Relaxed structures from a DFT study of interstitial O near the interface of amorphous Al2O3 on amorphous InGaZnO4

They can include metastable forms and reference structures, such as a clean host or a free molecule. Learned potentials proposed many of the starting structures, and made any amorphous part.

A periodic cell (Al52Ga20In20O159Zn20, charge -1, net moment 1 μB), relaxed in r2SCAN:
271
Lattice="11 0 0 0 11 0 0 0 25.6374" pbc="T T T"
O 0.206 9.912 0.231
Ga 8.29 3.683 0.296
O 5.405 6.941 0.258
In 2.489 3.843 0.512
Zn 6.98 0.259 0.688
Zn 3.525 0.505 0.672
Ga 5.551 5.096 1.03
O 8.971 5.252 1.036
O 5.747 3.12 1.136
In 10.914 6.104 1.068
In 3.379 7.384 1.134
O 1.299 7.717 1.142
In 9.156 8.938 1.148
O 3.722 5.272 1.39
O 9.053 2.602 1.609
O 7.173 8.067 1.614
O 3.268 9.822 1.617
O 3.048 2.133 1.683
Zn 10.956 2.869 1.723
O 0.36 0.94 1.761
Zn 1.387 9.686 1.806
O 0.875 4.5 2.175
O 5.796 0.215 2.343
O 9.816 7.396 2.542
O 8.756 10.538 2.523
Ga 5.692 2.057 2.566
O 6.362 5.429 2.71
Zn 8.534 5.739 2.894
O 4.301 7.683 2.998
Ga 10.345 0.233 3.118
Ga 2.801 2.008 3.493
Zn 8.811 2.81 3.514
In 6.344 7.517 3.465
O 0.448 9.715 3.535
In 4.192 9.862 3.49
O 7.099 2.058 3.763
O 1.36 6.762 3.792
O 4.558 2.656 3.905
Ga 10.935 7.896 3.916
Zn 5.054 4.795 4.029
Ga 1.407 4.9 3.952
In 7.316 10.924 4.137
O 2.901 0.376 4.291
O 1.508 2.999 4.273
O 9.336 4.479 4.261
O 10.057 1.427 4.494
O 3.237 5.048 4.612
Zn 3.208 7.025 4.581
O 5.954 9.345 4.558
O 7.868 6.866 4.75
Zn 1.646 10.07 5.116
O 3.123 8.848 5.198
Ga 5.695 2.423 5.475
O 6.2 4.199 5.493
O 8.707 10.096 5.485
Zn 0.086 2.999 5.633
O 10.573 8.071 5.673
O 0.828 4.917 5.895
In 8.172 5.016 5.878
O 5.04 6.688 5.888
O 6.657 0.964 5.957
In 8.54 8.198 6.322
In 9.797 0.524 6.489
In 2.77 4.11 6.475
O 4.175 2.413 6.621
In 4.76 8.57 6.59
Zn 0.153 6.518 6.725
O 0.806 10.704 6.751
Zn 2.792 0.973 7.015
O 9.776 2.603 7.063
O 1.515 2.53 7.159
O 4.315 10.551 7.219
Zn 5.609 5.423 7.289
O 9.207 6.366 7.289
O 6.857 8.802 7.566
O 7.397 4.404 7.748
O 1.458 7.595 7.677
In 6.456 10.951 7.72
Ga 0.796 9.278 7.964
O 4.017 4.553 8.112
O 8.491 0.431 8.181
In 8.125 2.591 8.513
Ga 4.431 2.719 8.58
O 6.112 1.917 8.708
In 0.251 3.056 8.788
O 4.275 8.324 8.769
O 10.118 9.16 8.775
Zn 8.411 5.576 8.976
O 3.366 1.166 9.065
Ga 3.906 10.182 9.056
O 6.004 6.118 9.206
Zn 2.403 7.466 9.319
O 2.041 9.784 9.301
O 0.003 1.171 9.643
O 9.434 3.877 9.634
In 6.306 8.167 9.595
O 5.729 10.357 9.774
O 1.676 3.954 9.993
Zn 1.738 0.527 10.095
In 9.431 10.942 10.053
Ga 4.718 5.294 10.242
O 8.293 7.134 10.214
Ga 10 7.933 10.206
O 4.535 3.43 10.406
O 0.477 6.936 10.436
Zn 6.146 1.245 10.58
O 8.095 1.516 10.595
O 3.274 6.462 10.664
Ga 2.855 3.076 11.186
O 9.734 9.379 11.401
In 1.149 5.364 11.61
O 2.207 1.448 11.696
In 9.208 2.883 11.698
O 3.401 9.35 11.823
Zn 7.527 6.296 11.948
Ga 4.238 7.513 11.939
O 5.455 5.923 11.955
O 5.912 8.484 11.963
O 5.241 1.201 12.24
O 10.976 3.669 12.273
O 8.137 4.555 12.403
Zn 5.001 10.314 12.391
O 2.808 4.316 12.522
O 10.112 1.076 12.766
Ga 0.938 1.289 13.007
Ga 9.793 8.939 13.183
O 8.309 7.726 13.267
Ga 2.289 9.096 13.291
Zn 4.366 4.933 13.383
O 3.283 7.328 13.483
O 0.551 8.28 13.464
Ga 5.926 2.042 13.685
O 0.54 5.625 13.674
O 7.775 2.19 13.78
Ga 6.69 8.428 13.769
O 1.547 10.759 13.854
O 5.862 3.852 14.001
Al 0.06 3.991 14.066
Al 7.753 4.062 14.053
O 6.256 10.182 14.073
O 0.989 2.507 14.345
Al 0.64 6.99 14.689
O 9.495 9.93 14.683
In 9.309 1.064 14.781
O 9.438 3.802 14.855
O 7.469 5.57 15.054
O 3.122 9.231 15.079
O 5.729 7.599 15.225
O 4.128 5.69 15.343
Al 3.659 7.506 15.305
O 5.308 1.446 15.369
Al 1.949 10.451 15.583
O 1.993 6.779 15.75
O 10.224 7.247 15.687
Al 6.184 10.928 15.669
O 3.071 3.396 15.84
Al 5.824 5.677 15.824
Al 1.407 2.515 16.089
O 0.672 4.264 16.109
Al 2.464 5.049 16.087
Al 8.65 6.493 16.053
O 7.815 0.328 16.227
Al 9.838 8.983 16.185
O 2.247 0.985 16.306
Al 4.595 2.753 16.408
O 8.171 8.231 16.376
O 0.518 9.666 16.353
O 10.531 1.871 16.485
Al 9.817 3.575 16.676
O 5.743 4.088 16.775
O 5.535 9.751 16.801
Al 6.499 8.204 16.936
O 8.921 5.148 17.21
O 8.07 2.818 17.265
O 3.966 7.67 17.305
O 6.622 6.376 17.383
Al 7.268 4.333 17.637
O 2.766 10.175 17.738
Al 7.891 1.159 17.78
O 4.291 1.93 17.926
O 2.529 5.215 17.863
Al 4.212 9.308 17.873
Al 2.637 1.048 18.143
O 1.541 2.572 18.063
Al 1.028 9.593 18.052
Al 2.731 6.883 18.336
O 10.318 3.512 18.509
O 10.153 9.096 18.452
Al 10.882 1.784 18.641
Al 1.153 4.304 18.633
O 1.363 7.956 18.552
O 6.48 0.545 18.657
O 6.725 8.5 18.722
O 0.868 0.192 18.824
O 9.317 0.806 18.754
O 0.114 5.749 18.886
Al 9.451 5.053 19.213
Al 7.189 6.787 19.159
O 8.934 6.847 19.326
Al 10.692 7.441 19.256
O 7.448 4.759 19.351
Al 5.107 1.535 19.471
Al 9.474 10.283 19.633
O 4.554 9.35 19.665
Al 6.379 9.976 19.802
O 3.315 0.911 19.902
O 3.429 6.763 19.964
O 1.879 4.233 20.341
O 0.444 1.901 20.441
O 5.931 6.41 20.374
O 5.941 2.834 20.464
O 7.993 10.159 20.512
Al 0.997 0.181 20.706
Al 6.134 4.649 20.823
Al 4.823 7.779 20.78
O 5.55 0.373 20.871
O 9.74 4.722 20.946
O 2.111 9.734 20.872
O 0.105 7.489 20.985
O 10.468 10.336 21.044
Al 3.774 10.512 20.958
Al 2.913 5.49 21.069
Al 1.286 2.989 21.474
O 6.179 8.798 21.5
O 4.354 4.631 21.688
Al 6.554 1.671 21.829
Al 0.011 5.802 21.822
Al 1.666 8.16 21.806
O 3.63 8.146 22.104
O 8.219 2.36 22.228
O 1.778 6.266 22.168
Al 7.585 9.622 22.158
O 7.155 4.902 22.346
Al 8.841 4.213 22.404
O 1.021 0.449 22.507
O 2.684 2.447 22.499
O 0.408 3.96 22.627
O 3.889 10.901 22.785
Al 4.107 3.392 22.941
O 9.065 9.054 22.939
Al 10.601 10.232 22.85
O 6.962 0.125 22.988
O 5.579 2.432 23.121
O 9.727 5.957 23.084
Al 2.475 0.834 23.313
O 0.751 8.859 23.275
O 4.948 6.346 23.736
Al 8.669 1.692 23.833
Al 6.595 5.768 23.813
Al 9.217 7.476 23.788
Al 4.139 7.915 23.768
Al 5.369 10.753 23.798
O 10.004 0.552 24.114
O 9.297 3.523 24.181
Al 0.081 3.89 24.324
O 7.541 7.186 24.302
O 5.366 9.082 24.388
O 4.017 3.469 24.703
O 2.756 8.037 24.807
O 2.111 0.542 24.967
Al 5.683 2.599 24.995
Al 0.962 8.425 25.032
O 6.665 4.528 25.102
O 5.167 0.799 25.222
O 7.487 1.952 25.154
O 0.997 5.114 25.166
O 10.218 7.656 25.232
O 0.55 2.562 25.385
Al 0.391 0.717 25.514
Al 6.635 8.272 25.502
O 7.72 9.74 25.458

A periodic cell (Al52Ga20In20O159Zn20), relaxed in r2SCAN:
271
Lattice="11 0 0 0 11 0 0 0 25.6374" pbc="T T T"
O 5.275 6.947 0.108
Ga 8.281 3.681 0.164
O 0.207 9.89 0.24
In 2.51 3.848 0.472
Zn 6.893 0.235 0.688
Zn 3.503 0.506 0.653
Ga 5.548 5.189 0.927
O 8.928 5.254 0.964
O 5.761 3.171 1.101
In 10.895 6.094 1.06
In 3.391 7.366 1.151
O 1.3 7.7 1.167
In 9.167 8.938 1.153
O 3.729 5.24 1.44
O 9.044 2.693 1.582
O 7.217 8.03 1.591
O 3.272 9.821 1.607
O 0.326 0.942 1.742
O 3.021 2.144 1.655
Zn 10.963 2.869 1.667
Zn 1.391 9.671 1.802
O 0.814 4.515 2.215
O 5.79 0.251 2.364
Ga 5.724 2.106 2.53
O 8.742 10.541 2.538
O 6.362 5.481 2.649
O 9.807 7.361 2.566
Zn 8.473 5.718 2.803
O 4.293 7.683 3.038
Ga 10.334 0.241 3.112
In 6.348 7.562 3.433
Ga 2.803 2.023 3.464
Zn 8.826 2.837 3.49
O 0.436 9.722 3.529
In 4.187 9.876 3.476
O 7.101 2.113 3.763
O 1.401 6.811 3.836
O 4.558 2.691 3.862
Zn 5.011 4.778 3.878
Ga 1.39 4.93 3.949
Ga 10.927 7.903 3.92
In 7.297 10.963 4.143
O 9.27 4.542 4.215
O 2.893 0.387 4.255
O 1.574 3.036 4.322
O 10.075 1.47 4.472
O 3.237 5.087 4.584
O 5.935 9.374 4.563
Zn 3.211 7.035 4.666
O 7.751 6.935 4.84
Zn 1.634 10.105 5.089
O 3.106 8.871 5.198
Ga 5.663 2.474 5.457
O 6.113 4.282 5.465
O 8.694 10.138 5.487
Zn 0.095 3.01 5.637
O 10.545 8.088 5.672
In 8.136 5.068 5.842
O 6.616 1.009 5.948
O 0.81 4.945 5.873
O 4.826 6.718 5.972
In 8.526 8.247 6.351
In 9.795 0.56 6.477
In 2.752 4.117 6.452
O 4.144 2.427 6.604
In 4.746 8.631 6.623
Zn 0.136 6.542 6.73
O 0.811 10.737 6.735
Zn 2.738 0.999 7.044
O 9.758 2.63 7.043
O 1.484 2.564 7.171
O 4.269 10.59 7.232
Zn 5.564 5.415 7.263
O 9.195 6.379 7.284
O 6.817 8.836 7.57
O 7.361 4.426 7.7
O 1.459 7.628 7.652
In 6.425 10.995 7.717
Ga 0.785 9.306 7.946
O 3.986 4.558 8.104
O 8.468 0.455 8.153
In 8.105 2.609 8.482
Ga 4.404 2.735 8.575
O 6.095 1.951 8.699
O 10.086 9.165 8.717
In 0.231 3.087 8.809
O 4.247 8.368 8.802
Zn 8.378 5.59 8.946
O 3.331 1.196 9.085
Ga 3.876 10.227 9.084
O 5.962 6.147 9.154
Zn 2.382 7.506 9.314
O 2.005 9.813 9.307
O 10.977 1.187 9.629
O 9.387 3.896 9.603
In 6.283 8.2 9.617
O 5.708 10.401 9.764
O 1.7 3.965 9.974
In 9.41 10.942 10.008
Zn 1.696 0.54 10.14
Ga 4.696 5.309 10.224
O 8.274 7.145 10.183
Ga 9.985 7.942 10.161
O 4.535 3.444 10.393
O 0.473 6.955 10.38
Zn 6.128 1.276 10.582
O 8.083 1.505 10.584
O 3.252 6.486 10.659
Ga 2.86 3.073 11.18
O 9.757 9.39 11.359
In 1.202 5.415 11.568
O 2.196 1.463 11.727
In 9.184 2.865 11.687
O 3.394 9.377 11.847
O 5.459 5.936 11.912
Zn 7.532 6.301 11.939
Ga 4.234 7.544 11.934
O 5.91 8.502 11.93
O 10.963 3.717 12.14
O 5.241 1.232 12.248
O 8.162 4.568 12.395
Zn 4.996 10.343 12.418
O 2.842 4.347 12.489
O 10.158 1.155 12.821
Ga 0.987 1.306 13.104
Ga 9.812 8.922 13.138
O 8.308 7.736 13.213
Ga 2.295 9.122 13.329
Zn 4.368 4.983 13.4
O 0.574 8.268 13.438
O 3.32 7.312 13.487
Ga 5.935 2.08 13.689
O 0.587 5.608 13.653
O 7.793 2.223 13.786
Ga 6.701 8.437 13.762
Al 0.012 3.995 13.891
O 1.554 10.772 13.935
O 5.878 3.893 13.97
O 6.263 10.193 14.049
Al 7.78 4.088 14.053
O 1.052 2.654 14.343
O 9.506 9.923 14.623
Al 0.669 6.972 14.671
In 9.305 1.059 14.8
O 9.499 3.865 14.835
O 7.486 5.58 15.047
O 3.135 9.22 15.079
O 5.755 7.607 15.214
Al 3.684 7.506 15.325
O 5.324 1.464 15.363
O 4.16 5.699 15.371
O 10.23 7.227 15.633
O 2.013 6.771 15.737
Al 1.988 10.432 15.686
Al 6.19 10.934 15.654
Al 5.855 5.675 15.843
O 3.086 3.428 15.894
Al 1.419 2.547 16.12
Al 8.665 6.48 16.062
Al 9.85 8.965 16.101
O 7.829 0.299 16.213
Al 2.519 5.087 16.175
O 2.259 1.018 16.303
O 10.557 1.883 16.414
Al 4.6 2.742 16.44
O 0.727 4.284 16.43
O 8.2 8.229 16.364
O 0.5 9.639 16.379
Al 9.858 3.577 16.681
O 5.771 4.073 16.773
O 5.549 9.755 16.772
Al 6.52 8.218 16.936
O 8.1 2.776 17.203
O 8.937 5.129 17.202
O 4.012 7.68 17.33
O 6.658 6.38 17.378
Al 7.309 4.28 17.62
O 2.737 10.148 17.643
Al 7.903 1.131 17.775
O 4.296 1.889 17.936
O 2.623 5.265 17.949
Al 4.229 9.343 17.867
O 1.54 2.529 18.119
Al 1.021 9.543 18.09
Al 2.632 1.029 18.168
O 10.279 3.462 18.537
Al 1.142 4.31 18.501
Al 2.87 6.912 18.478
O 10.198 9.042 18.529
O 1.426 7.915 18.608
O 6.501 0.527 18.66
O 9.338 0.759 18.733
Al 10.892 1.765 18.701
O 6.78 8.502 18.708
O 0.884 0.166 18.838
O 0.09 5.719 18.886
Al 7.201 6.8 19.149
O 7.498 4.675 19.329
Al 9.439 4.997 19.256
Al 10.713 7.406 19.266
O 8.946 6.807 19.377
Al 5.106 1.455 19.478
O 4.578 9.475 19.589
Al 9.463 10.244 19.639
Al 6.355 9.922 19.811
O 3.332 0.861 19.926
O 3.525 6.757 20.125
O 1.813 4.227 20.306
O 5.969 2.789 20.418
O 6.015 6.333 20.372
O 0.404 1.852 20.488
O 7.986 10.129 20.52
Al 0.981 0.14 20.718
Al 6.186 4.577 20.766
O 2.064 9.699 20.827
O 5.611 0.348 20.922
O 9.747 4.666 20.989
Al 2.913 5.397 21.045
O 0.154 7.417 21
Al 3.762 10.383 20.964
O 10.449 10.29 21.057
Al 4.957 7.466 21.292
Al 1.268 2.981 21.449
O 6.195 8.773 21.526
O 4.342 4.497 21.607
Al 6.555 1.675 21.763
Al 1.727 8.16 21.831
Al 0.037 5.737 21.867
O 8.22 2.277 22.233
O 1.824 6.249 22.166
O 3.587 8.355 22.176
Al 7.607 9.585 22.156
O 7.177 4.815 22.303
Al 8.824 4.093 22.418
O 1.005 0.372 22.528
O 2.642 2.403 22.482
O 0.459 3.971 22.639
O 3.896 10.932 22.78
Al 4.096 3.301 22.874
Al 10.604 10.174 22.854
O 5.137 6.629 23.007
O 9.068 9.021 22.959
O 7.069 0.111 23.073
O 5.574 2.355 23.099
O 9.777 5.986 23.096
Al 2.457 0.801 23.301
O 0.747 8.805 23.286
Al 6.553 5.814 23.662
Al 8.456 1.349 23.763
Al 9.213 7.453 23.813
Al 4.18 7.914 23.821
Al 5.36 10.79 23.787
O 9.958 0.467 24.117
O 9.292 3.6 24.162
Al 0.059 3.88 24.318
O 7.529 7.166 24.303
O 5.365 9.135 24.414
O 4.014 3.499 24.637
O 2.748 7.944 24.811
O 2.093 0.523 24.963
Al 5.677 2.639 24.965
O 6.575 4.559 24.98
Al 0.97 8.39 25.04
O 7.473 1.95 25.137
O 5.159 0.825 25.231
O 0.995 5.087 25.188
O 10.206 7.649 25.266
O 0.527 2.539 25.362
Al 0.363 0.695 25.488
Al 6.587 8.219 25.502
O 7.688 9.724 25.502

A periodic cell (Al52Ga20In20O159Zn20, charge -2), relaxed in r2SCAN:
271
Lattice="11 0 0 0 11 0 0 0 25.6374" pbc="T T T"
O 5.277 6.954 0.093
O 0.208 9.908 0.224
Ga 8.254 3.678 0.251
In 2.489 3.856 0.482
Zn 6.921 0.256 0.649
Zn 3.518 0.517 0.653
Ga 5.54 5.206 0.935
O 8.928 5.256 0.966
O 5.787 3.186 1.104
In 10.89 6.107 1.06
In 3.392 7.383 1.116
O 1.301 7.711 1.143
In 9.122 8.938 1.144
O 3.715 5.26 1.413
O 9.038 2.621 1.591
O 7.194 8.041 1.607
O 3.257 9.846 1.614
O 3.054 2.155 1.662
Zn 10.941 2.879 1.695
O 0.353 0.95 1.751
Zn 1.377 9.67 1.793
O 0.841 4.514 2.179
O 5.786 0.251 2.339
Ga 5.697 2.101 2.519
O 9.8 7.378 2.542
O 8.749 10.538 2.537
O 6.347 5.476 2.653
Zn 8.472 5.74 2.813
O 4.287 7.705 3.001
Ga 10.338 0.245 3.102
In 6.335 7.555 3.438
Ga 2.796 2.026 3.469
Zn 8.806 2.836 3.49
O 0.435 9.721 3.525
In 4.171 9.885 3.485
O 7.084 2.096 3.751
O 1.354 6.783 3.813
O 4.554 2.678 3.87
Zn 5.021 4.796 3.925
Ga 1.399 4.92 3.938
Ga 10.916 7.899 3.908
In 7.299 10.955 4.119
O 9.282 4.529 4.216
O 2.888 0.407 4.298
O 1.516 3.018 4.271
O 10.053 1.45 4.476
O 3.229 5.061 4.588
Zn 3.21 7.043 4.591
O 5.932 9.382 4.555
O 7.811 6.923 4.779
Zn 1.626 10.087 5.097
O 3.108 8.879 5.198
Ga 5.699 2.464 5.437
O 6.158 4.253 5.444
O 8.678 10.121 5.484
Zn 0.097 3.004 5.627
O 10.555 8.092 5.667
In 8.13 5.064 5.836
O 0.817 4.926 5.888
O 4.969 6.717 5.921
O 6.663 1.012 5.953
In 8.525 8.227 6.326
In 2.774 4.124 6.448
In 9.789 0.54 6.462
O 4.184 2.432 6.602
In 4.746 8.607 6.586
Zn 0.141 6.534 6.708
O 0.792 10.72 6.739
Zn 2.796 0.996 6.985
O 1.521 2.542 7.149
O 9.787 2.609 7.053
O 4.305 10.585 7.216
Zn 5.582 5.442 7.274
O 9.194 6.381 7.276
O 6.843 8.83 7.575
O 7.374 4.417 7.708
O 1.449 7.611 7.668
In 6.447 10.979 7.706
Ga 0.792 9.295 7.948
O 4.003 4.562 8.102
O 8.486 0.449 8.16
In 8.117 2.607 8.473
Ga 4.427 2.738 8.566
O 6.112 1.936 8.707
In 0.254 3.066 8.783
O 4.261 8.36 8.777
O 10.108 9.165 8.752
Zn 8.386 5.588 8.946
O 3.355 1.192 9.074
Ga 3.896 10.221 9.054
O 5.993 6.136 9.199
Zn 2.41 7.497 9.307
O 2.028 9.809 9.296
O 9.413 3.878 9.603
In 6.289 8.188 9.602
O 10.995 1.189 9.658
O 5.718 10.387 9.768
O 1.705 3.95 9.971
In 9.428 10.936 10.013
Zn 1.726 0.54 10.122
O 8.293 7.139 10.199
Ga 9.999 7.935 10.185
Ga 4.723 5.305 10.254
O 4.548 3.44 10.395
O 0.485 6.952 10.415
Zn 6.141 1.262 10.582
O 8.095 1.492 10.596
O 3.271 6.482 10.662
Ga 2.869 3.066 11.178
O 9.763 9.389 11.38
In 1.213 5.399 11.577
O 2.211 1.451 11.728
In 9.208 2.867 11.668
O 5.463 5.939 11.95
Zn 7.53 6.288 11.937
Ga 4.238 7.532 11.948
O 5.906 8.505 11.944
O 3.389 9.366 11.861
O 10.98 3.704 12.158
O 5.25 1.222 12.252
O 8.16 4.549 12.392
Zn 4.995 10.334 12.41
O 2.841 4.33 12.491
O 10.16 1.146 12.825
Ga 0.992 1.295 13.098
O 8.305 7.731 13.224
Ga 9.807 8.917 13.155
Ga 2.292 9.108 13.342
Zn 4.362 4.964 13.412
O 3.309 7.307 13.496
O 0.566 8.261 13.462
Ga 5.932 2.065 13.704
O 0.579 5.6 13.666
O 7.786 2.204 13.803
Ga 6.693 8.43 13.764
Al 0.023 3.981 13.91
O 1.558 10.764 13.943
O 5.877 3.876 13.984
Al 7.778 4.071 14.05
O 6.26 10.188 14.06
O 1.054 2.628 14.349
O 9.507 9.919 14.64
Al 0.655 6.96 14.689
In 9.308 1.056 14.805
O 9.496 3.841 14.833
O 7.484 5.571 15.039
O 3.132 9.21 15.093
O 5.746 7.598 15.214
Al 3.677 7.494 15.334
O 5.317 1.451 15.38
O 4.155 5.688 15.377
O 2.007 6.76 15.742
O 10.216 7.219 15.652
Al 1.986 10.423 15.699
Al 6.188 10.924 15.666
Al 5.853 5.657 15.84
O 3.087 3.417 15.898
Al 1.418 2.538 16.125
Al 8.643 6.477 16.079
Al 9.844 8.96 16.123
O 7.827 0.285 16.22
Al 2.507 5.073 16.177
O 2.259 1.01 16.315
O 10.556 1.873 16.426
O 0.721 4.274 16.394
O 8.186 8.232 16.366
O 0.498 9.633 16.389
Al 4.594 2.73 16.459
Al 9.856 3.568 16.68
O 5.766 4.063 16.784
O 5.532 9.743 16.773
Al 6.506 8.21 16.937
O 8.092 2.758 17.202
O 8.92 5.109 17.192
O 4.003 7.665 17.335
O 6.659 6.375 17.365
Al 7.305 4.257 17.632
O 2.732 10.139 17.651
Al 7.892 1.117 17.784
O 2.615 5.253 17.947
Al 4.22 9.327 17.878
O 4.283 1.888 17.96
O 1.537 2.538 18.117
Al 1.015 9.539 18.106
Al 2.62 1.024 18.186
O 10.275 3.462 18.53
Al 1.13 4.319 18.521
Al 2.853 6.901 18.484
O 10.194 9.047 18.536
O 1.419 7.91 18.603
O 6.483 0.518 18.652
O 9.331 0.758 18.735
Al 10.883 1.767 18.695
O 6.759 8.494 18.705
O 0.878 0.175 18.829
O 0.078 5.727 18.837
Al 7.193 6.793 19.147
Al 9.443 5.012 19.239
O 7.492 4.663 19.333
O 8.929 6.808 19.345
Al 10.705 7.396 19.282
Al 5.095 1.441 19.505
O 4.562 9.444 19.6
Al 9.455 10.247 19.65
Al 6.34 9.908 19.828
O 3.308 0.834 19.941
O 3.504 6.754 20.13
O 1.803 4.245 20.32
O 5.964 2.772 20.438
O 5.994 6.319 20.353
O 0.405 1.866 20.478
O 7.975 10.133 20.517
Al 0.979 0.154 20.717
Al 6.174 4.565 20.776
O 2.021 9.686 20.804
O 5.591 0.332 20.91
O 9.762 4.698 20.968
O 0.123 7.425 21.006
Al 3.733 10.332 20.989
Al 2.896 5.415 21.082
O 10.431 10.339 21.066
Al 4.952 7.474 21.265
Al 1.254 2.994 21.452
O 6.21 8.758 21.512
O 4.336 4.504 21.611
Al 6.571 1.638 21.802
Al 1.677 8.148 21.811
Al 0.039 5.771 21.859
O 3.591 8.415 22.13
O 8.227 2.336 22.208
O 1.828 6.257 22.211
Al 7.595 9.617 22.172
O 7.165 4.857 22.308
Al 8.834 4.189 22.405
O 1.014 0.387 22.521
O 2.634 2.425 22.482
O 0.431 3.968 22.643
O 3.888 10.948 22.787
Al 4.093 3.312 22.88
Al 10.592 10.203 22.859
O 7.012 0.132 23.025
O 5.105 6.655 22.99
O 9.064 9.034 22.957
O 5.573 2.381 23.1
O 9.737 5.941 23.11
Al 2.458 0.823 23.303
O 0.734 8.827 23.277
Al 6.516 5.843 23.673
Al 8.63 1.639 23.807
Al 9.198 7.454 23.803
Al 4.163 7.963 23.784
Al 5.365 10.812 23.786
O 9.991 0.539 24.122
O 9.288 3.503 24.164
Al 0.059 3.891 24.325
O 7.513 7.185 24.295
O 5.349 9.154 24.413
O 4 3.505 24.642
O 2.744 7.986 24.787
O 2.102 0.553 24.965
Al 5.678 2.663 24.961
O 6.558 4.577 24.976
Al 0.957 8.407 25.025
O 7.47 1.985 25.134
O 5.162 0.849 25.228
O 0.978 5.114 25.172
O 10.201 7.654 25.247
O 0.544 2.565 25.381
Al 0.379 0.713 25.5
Al 6.581 8.245 25.514
O 7.685 9.734 25.468
